Simulation summary

According to HSE, Pb4SSe2Te [R3m, no. 160] (at 2 GPa) has a calculated Eg^dir of 0.779 eV.